Simulation summary

According to r²SCAN+rVV10, a free-standing (001) slab of polar orthorhombic (Pca21) ZrO<sub>2</sub> with 2 cation layers ([001] polar axis, fluorine replacing oxygen 2 for 1, 2 O replaced per 27 Å² on each face, face polarity from the unrelaxed cut) (remark: not checked against measurements; the film left that phase as it relaxed, and what it became depends on the search; rough, as the bare film leaves this phase) has a surface reaction energy for HF on the bare film, per O swapped for 2 F with H<sub>2</sub>O eliminated (negative if downhill) of -2.500 eV.
According to HSE06 on r²SCAN+rVV10 geometries, a free-standing (001) film of 2 cation layers cut from tetragonal (P42/nmc) Hf0.5Zr0.5O2 (indexed on a 3.6 × 3.6 × 5.2 Å cell, Hf and Zr in alternate planes, with 2 H2O taken up on each face per 26 Å² cell) (remark: the same calculation in r2SCAN+rVV10 missed its lab check; the film left that phase as it relaxed, and what it became depends on the search; the bare film was held to its symmetry) has an E<sub>ads</sub> per H<sub>2</sub>O on the clean slab (negative if exothermic) of -1.005 eV.
At the PBEsol on r²SCAN+rVV10 geometries level, a free-standing (011) film of 8 cation layers cut from polar orthorhombic (Pca21) HfO2 (polar axis c, with 1 × (Cl⁻ added on the positive face and H⁺ added on the negative face) per 37 Å² cell) (remark: not checked against measurements; rough, as the bare film leaves this phase) shows a formation energy per pair of surface charges from the clean film and HCl (negative when energetically favoured) of -1.335 eV.